Relaxed structures from a DFT study of CH3CH2O adsorbed on Ru(0001) precovered with 9.8 CO per nm²

They can include metastable forms and reference structures, such as a clean host or a free molecule. Learned potentials proposed many of the starting structures, and made any amorphous part.

A slab (C12H5O11Ru64), relaxed in rev-vdW-DF2 with the first 32 atoms held:
92
Lattice="10.8425 0 0 -5.4212 9.3898 0 0 0 25" pbc="T T F"
Ru 0 1.565 6
Ru 2.711 1.565 6
Ru 5.421 1.565 6
Ru 8.132 1.565 6
Ru -1.355 3.912 6
Ru 1.355 3.912 6
Ru 4.066 3.912 6
Ru 6.777 3.912 6
Ru -2.711 6.26 6
Ru 0 6.26 6
Ru 2.711 6.26 6
Ru 5.421 6.26 6
Ru -4.066 8.607 6
Ru -1.355 8.607 6
Ru 1.355 8.607 6
Ru 4.066 8.607 6
Ru 1.355 0.783 8.138
Ru 4.066 0.783 8.138
Ru 6.777 0.783 8.138
Ru 9.487 0.783 8.138
Ru 0 3.13 8.138
Ru 2.711 3.13 8.138
Ru 5.421 3.13 8.138
Ru 8.132 3.13 8.138
Ru -1.355 5.477 8.138
Ru 1.355 5.477 8.138
Ru 4.066 5.477 8.138
Ru 6.777 5.477 8.138
Ru -2.711 7.825 8.138
Ru 0 7.825 8.138
Ru 2.711 7.825 8.138
Ru 5.421 7.825 8.138
Ru 2.721 1.543 10.236
Ru -1.343 3.92 10.25
Ru 1.347 3.916 10.243
Ru 4.089 3.914 10.236
Ru 6.765 3.913 10.24
Ru 2.708 6.25 10.25
Ru -2.699 6.253 10.23
Ru -1.361 8.617 10.241
Ru 0.007 1.572 10.25
Ru 5.431 1.559 10.3
Ru 8.14 1.556 10.251
Ru -0.001 6.246 10.25
Ru 5.427 6.253 10.262
Ru -4.057 8.605 10.263
Ru 1.367 8.604 10.252
Ru 4.072 8.605 10.266
Ru 2.724 3.12 12.335
Ru 5.424 7.821 12.298
Ru 9.46 0.748 12.376
Ru 1.382 0.762 12.438
Ru 4.058 0.775 12.398
Ru 6.821 0.756 12.405
Ru 5.423 3.141 12.399
Ru 8.129 3.138 12.358
Ru 0.003 3.166 12.39
Ru -1.333 5.464 12.409
Ru 1.327 5.456 12.396
Ru 4.097 5.463 12.434
Ru 6.748 5.466 12.432
Ru -0.01 7.825 12.359
Ru -2.717 7.854 12.434
Ru 2.727 7.869 12.371
C 0.112 1.635 13.834
C 5.403 1.578 13.823
C 2.703 6.111 13.84
C 0.005 4.713 13.937
C -2.797 6.304 13.884
O 2.859 9.31 13.924
C 5.395 5.001 13.989
C -3.018 9.245 13.995
C 2.759 3.093 14.256
C 8.104 3.163 14.266
C -0.058 7.833 14.266
H 4.742 7.83 14.676
O 5.467 1.534 15.01
O -0.021 1.69 15.013
O 2.622 6.213 15.02
O -0.003 4.704 15.114
O -2.737 6.269 15.065
O 5.41 4.895 15.162
O -2.916 9.283 15.167
O 2.771 3.084 15.404
O 8.091 3.178 15.416
O -0.087 7.834 15.416
C 3.123 9.115 15.355
C 4.428 8.363 15.603
H 2.255 8.565 15.74
H 8.559 0.73 15.799
H 5.244 9.026 15.903
H 4.29 7.579 16.358

A slab (C12H5O11Ru64), relaxed in rev-vdW-DF2 with the first 32 atoms held:
92
Lattice="10.8425 0 0 -5.4212 9.3898 0 0 0 25" pbc="T T F"
Ru 0 1.565 6
Ru 2.711 1.565 6
Ru 5.421 1.565 6
Ru 8.132 1.565 6
Ru -1.355 3.912 6
Ru 1.355 3.912 6
Ru 4.066 3.912 6
Ru 6.777 3.912 6
Ru -2.711 6.26 6
Ru 0 6.26 6
Ru 2.711 6.26 6
Ru 5.421 6.26 6
Ru -4.066 8.607 6
Ru -1.355 8.607 6
Ru 1.355 8.607 6
Ru 4.066 8.607 6
Ru 1.355 0.783 8.138
Ru 4.066 0.783 8.138
Ru 6.777 0.783 8.138
Ru 9.487 0.783 8.138
Ru 0 3.13 8.138
Ru 2.711 3.13 8.138
Ru 5.421 3.13 8.138
Ru 8.132 3.13 8.138
Ru -1.355 5.477 8.138
Ru 1.355 5.477 8.138
Ru 4.066 5.477 8.138
Ru 6.777 5.477 8.138
Ru -2.711 7.825 8.138
Ru 0 7.825 8.138
Ru 2.711 7.825 8.138
Ru 5.421 7.825 8.138
Ru -0.011 1.565 10.24
Ru 2.723 1.573 10.25
Ru 5.413 1.569 10.243
Ru 8.155 1.566 10.236
Ru 1.367 3.906 10.23
Ru 6.774 3.902 10.25
Ru 2.705 6.269 10.241
Ru 1.366 8.585 10.236
Ru -1.349 3.905 10.262
Ru 4.065 3.898 10.25
Ru -2.704 6.257 10.266
Ru 0.009 6.257 10.263
Ru 5.434 6.257 10.252
Ru -4.057 8.598 10.251
Ru -1.348 8.615 10.25
Ru 4.076 8.601 10.3
Ru 6.79 0.772 12.334
Ru -1.352 5.473 12.298
Ru 1.352 0.79 12.358
Ru 4.069 0.818 12.39
Ru 9.489 0.794 12.4
Ru -0.028 3.118 12.432
Ru 2.733 3.116 12.409
Ru 5.393 3.109 12.396
Ru 8.163 3.115 12.433
Ru 1.35 5.506 12.434
Ru 4.056 5.478 12.359
Ru 6.793 5.521 12.371
Ru -2.738 7.79 12.376
Ru 0.027 7.804 12.439
Ru 2.702 7.817 12.398
Ru 5.466 7.798 12.406
C 6.769 3.76 13.841
C 4.047 8.62 13.823
C -1.242 8.678 13.834
C 4.072 2.365 13.937
C 1.266 3.959 13.884
O -3.914 6.96 13.925
C -1.382 2.647 13.988
C 1.052 6.9 13.995
C 6.825 0.745 14.256
C 1.329 0.812 14.266
C 4.011 5.486 14.266
H -2.036 5.462 14.672
O 6.688 3.862 15.021
O 4.112 8.576 15.01
O -1.376 8.732 15.013
O 4.063 2.357 15.114
O 1.328 3.922 15.065
O -1.366 2.541 15.16
O 1.154 6.937 15.167
O 6.837 0.735 15.404
O 1.316 0.824 15.416
O 3.984 5.487 15.416
C -3.645 6.76 15.354
C -2.34 6.007 15.596
H 6.331 6.208 15.74
H -3.629 7.763 15.802
H -1.518 6.669 15.881
H -2.472 5.232 16.361

A slab (C12H5O11Ru64), relaxed in rev-vdW-DF2 with the first 32 atoms held:
92
Lattice="10.8425 0 0 -5.4212 9.3898 0 0 0 25" pbc="T T F"
Ru 0 1.565 6
Ru 2.711 1.565 6
Ru 5.421 1.565 6
Ru 8.132 1.565 6
Ru -1.355 3.912 6
Ru 1.355 3.912 6
Ru 4.066 3.912 6
Ru 6.777 3.912 6
Ru -2.711 6.26 6
Ru 0 6.26 6
Ru 2.711 6.26 6
Ru 5.421 6.26 6
Ru -4.066 8.607 6
Ru -1.355 8.607 6
Ru 1.355 8.607 6
Ru 4.066 8.607 6
Ru 1.355 0.783 8.138
Ru 4.066 0.783 8.138
Ru 6.777 0.783 8.138
Ru 9.487 0.783 8.138
Ru 0 3.13 8.138
Ru 2.711 3.13 8.138
Ru 5.421 3.13 8.138
Ru 8.132 3.13 8.138
Ru -1.355 5.477 8.138
Ru 1.355 5.477 8.138
Ru 4.066 5.477 8.138
Ru 6.777 5.477 8.138
Ru -2.711 7.825 8.138
Ru 0 7.825 8.138
Ru 2.711 7.825 8.138
Ru 5.421 7.825 8.138
Ru 5.419 1.57 10.236
Ru 8.144 1.567 10.236
Ru 1.361 3.907 10.22
Ru 6.783 3.919 10.232
Ru -2.723 6.26 10.238
Ru 5.441 6.259 10.236
Ru -1.345 8.597 10.226
Ru 4.065 8.599 10.226
Ru -0.015 1.562 10.281
Ru 2.732 1.567 10.279
Ru -1.351 3.894 10.252
Ru 4.069 3.892 10.254
Ru 0.02 6.269 10.279
Ru 2.699 6.266 10.281
Ru -4.059 8.605 10.264
Ru 1.36 8.587 10.262
Ru 1.356 0.785 12.296
Ru 4.075 0.802 12.427
Ru 6.777 0.762 12.353
Ru 9.48 0.805 12.425
Ru 0.004 3.112 12.379
Ru 2.718 3.108 12.398
Ru 5.406 3.117 12.389
Ru 8.151 3.118 12.398
Ru -1.364 5.482 12.357
Ru 1.358 5.459 12.411
Ru 4.083 5.481 12.357
Ru 6.778 5.495 12.372
Ru -2.729 7.815 12.444
Ru 0.025 7.816 12.405
Ru 2.686 7.814 12.408
Ru 5.445 7.817 12.442
C 6.794 3.85 13.842
C 4.216 2.31 13.911
C 9.301 2.29 13.92
O 1.361 3.707 13.881
C 1.355 7.023 13.898
C -1.535 8.724 13.907
C 4.242 8.7 13.901
C -4.069 7.356 13.985
C 6.768 0.702 14.272
C -1.402 5.525 14.266
C 4.104 5.513 14.267
H 0.851 1.339 14.661
O 6.776 3.982 15.018
O 4.208 2.397 15.091
O 9.353 2.364 15.098
O 1.353 6.94 15.078
O -1.425 8.681 15.084
O 4.122 8.668 15.077
O -4.067 7.238 15.155
C 1.318 3.361 15.31
O 6.763 0.673 15.419
O -1.415 5.545 15.416
O 4.103 5.526 15.417
C 1.313 1.854 15.533
H 2.312 1.444 15.697
H 0.406 3.834 15.696
H 2.195 3.84 15.768
H 0.673 1.598 16.388

A slab (C12H5O11Ru64), relaxed in rev-vdW-DF2 with the first 32 atoms held:
92
Lattice="10.8425 0 0 -5.4212 9.3898 0 0 0 25" pbc="T T F"
Ru 0 1.565 6
Ru 2.711 1.565 6
Ru 5.421 1.565 6
Ru 8.132 1.565 6
Ru -1.355 3.912 6
Ru 1.355 3.912 6
Ru 4.066 3.912 6
Ru 6.777 3.912 6
Ru -2.711 6.26 6
Ru 0 6.26 6
Ru 2.711 6.26 6
Ru 5.421 6.26 6
Ru -4.066 8.607 6
Ru -1.355 8.607 6
Ru 1.355 8.607 6
Ru 4.066 8.607 6
Ru 1.355 0.783 8.138
Ru 4.066 0.783 8.138
Ru 6.777 0.783 8.138
Ru 9.487 0.783 8.138
Ru 0 3.13 8.138
Ru 2.711 3.13 8.138
Ru 5.421 3.13 8.138
Ru 8.132 3.13 8.138
Ru -1.355 5.477 8.138
Ru 1.355 5.477 8.138
Ru 4.066 5.477 8.138
Ru 6.777 5.477 8.138
Ru -2.711 7.825 8.138
Ru 0 7.825 8.138
Ru 2.711 7.825 8.138
Ru 5.421 7.825 8.138
Ru 1.362 3.909 10.226
Ru 6.778 3.904 10.236
Ru -2.708 6.258 10.241
Ru 5.432 6.27 10.248
Ru -4.069 8.593 10.248
Ru -1.348 8.611 10.235
Ru 4.078 8.601 10.236
Ru -0.009 1.57 10.263
Ru 2.739 1.56 10.261
Ru 5.417 1.567 10.263
Ru 8.141 1.563 10.252
Ru -1.352 3.888 10.268
Ru 4.085 3.891 10.262
Ru 0.023 6.269 10.267
Ru 2.702 6.264 10.264
Ru 1.362 8.601 10.252
Ru 2.717 3.126 12.324
Ru 1.371 0.774 12.351
Ru 4.072 0.82 12.356
Ru 6.749 0.799 12.383
Ru 9.485 0.805 12.415
Ru 0.024 3.122 12.397
Ru 5.392 3.107 12.356
Ru 8.15 3.11 12.432
Ru -1.338 5.468 12.351
Ru 1.373 5.457 12.395
Ru 4.082 5.469 12.355
Ru 6.786 5.502 12.422
Ru -2.727 7.805 12.422
Ru 0.026 7.819 12.431
Ru 2.69 7.814 12.414
Ru 5.443 7.812 12.402
C 6.876 3.987 13.848
C -1.371 8.489 13.847
C 9.379 2.298 13.925
O 1.479 3.835 13.87
C -3.941 6.972 13.949
C 1.343 7.18 13.926
C 3.97 8.661 13.868
C 1.236 0.634 14.248
C 6.65 0.86 14.295
C -1.273 5.435 14.267
C 4.141 5.651 14.254
O 6.649 3.867 15.007
O -1.381 8.749 15.006
O -1.346 2.349 15.102
O -3.984 6.997 15.127
O 1.358 7.058 15.103
O 4.007 8.639 15.05
H 3.75 3.362 15.199
C 1.622 3.81 15.344
O 1.119 0.524 15.388
O 6.613 0.884 15.443
O -1.239 5.417 15.416
O 4.18 5.794 15.396
H 0.709 3.332 15.727
H 1.626 4.864 15.653
H 2.777 2.003 15.798
C 2.875 3.09 15.803
H 3.089 3.406 16.835

A slab (C12H5O11Ru64), relaxed in rev-vdW-DF2 with the first 32 atoms held:
92
Lattice="10.8425 0 0 -5.4212 9.3898 0 0 0 25" pbc="T T F"
Ru 0 1.565 6
Ru 2.711 1.565 6
Ru 5.421 1.565 6
Ru 8.132 1.565 6
Ru -1.355 3.912 6
Ru 1.355 3.912 6
Ru 4.066 3.912 6
Ru 6.777 3.912 6
Ru -2.711 6.26 6
Ru 0 6.26 6
Ru 2.711 6.26 6
Ru 5.421 6.26 6
Ru -4.066 8.607 6
Ru -1.355 8.607 6
Ru 1.355 8.607 6
Ru 4.066 8.607 6
Ru 1.355 0.783 8.138
Ru 4.066 0.783 8.138
Ru 6.777 0.783 8.138
Ru 9.487 0.783 8.138
Ru 0 3.13 8.138
Ru 2.711 3.13 8.138
Ru 5.421 3.13 8.138
Ru 8.132 3.13 8.138
Ru -1.355 5.477 8.138
Ru 1.355 5.477 8.138
Ru 4.066 5.477 8.138
Ru 6.777 5.477 8.138
Ru -2.711 7.825 8.138
Ru 0 7.825 8.138
Ru 2.711 7.825 8.138
Ru 5.421 7.825 8.138
Ru 5.442 1.558 10.247
Ru 8.118 1.559 10.246
Ru -1.356 3.894 10.248
Ru 1.362 3.901 10.246
Ru 4.076 3.893 10.25
Ru 6.782 3.901 10.24
Ru -2.697 6.267 10.234
Ru 5.415 6.268 10.235
Ru -1.351 8.593 10.239
Ru 1.361 8.612 10.232
Ru 4.071 8.593 10.241
Ru 0.014 1.573 10.262
Ru 2.704 1.575 10.263
Ru 0.004 6.269 10.265
Ru 2.716 6.267 10.264
Ru -4.058 8.611 10.276
Ru 1.358 5.431 12.302
Ru 6.779 5.501 12.338
Ru 1.355 0.785 12.362
Ru 4.054 0.786 12.356
Ru 6.777 0.799 12.408
Ru 9.502 0.784 12.358
Ru 2.672 3.147 12.409
Ru 5.457 3.112 12.399
Ru 8.104 3.112 12.401
Ru 0.041 3.15 12.402
Ru -1.368 5.513 12.428
Ru 4.083 5.513 12.43
Ru -2.704 7.832 12.39
Ru -0.024 7.814 12.426
Ru 2.736 7.813 12.428
Ru 5.421 7.832 12.386
C -4.051 8.597 13.822
C 6.782 2.354 13.935
C -1.588 3.977 13.866
O 1.357 4.009 13.874
C 4.306 3.976 13.864
C 1.361 8.514 13.881
C 3.766 6.832 13.985
C -1.073 6.851 13.979
C 4.072 0.76 14.27
C 9.486 0.756 14.271
C 6.778 5.577 14.261
O -1.509 3.893 15.046
O 4.225 3.887 15.043
O -4.067 8.685 15.007
O 6.783 2.333 15.113
O 1.354 8.582 15.062
O -1.152 6.918 15.152
O 3.85 6.906 15.157
C 1.357 4.256 15.332
O 4.1 0.733 15.418
O 9.458 0.728 15.42
O 6.778 5.61 15.408
H 0.462 4.859 15.532
H 2.25 4.861 15.533
H 0.462 2.362 15.886
H 2.258 2.371 15.89
C 1.357 2.96 16.096
H 1.355 3.196 17.172
